DFT results

[MACE-MPA-0 (machine-learned potential)] ordered Ta0.75Nb0.25Se2 (space group No. 160) (remark: doubtful: it includes the strain energy of another functional's geometry): energy of mixing ΔE_mix (reference states: TaSe2 and NbSe2, both in space group R3m) = -4.039 meV per atom
[TM] ordered Ta0.25Nb0.75Se2 (space group No. 160) (remark: doubtful: it includes the strain energy of another functional's geometry): energy of mixing ΔE_mix (reference states: TaSe2 and NbSe2, both in space group R3m) = -0.553 meV per atom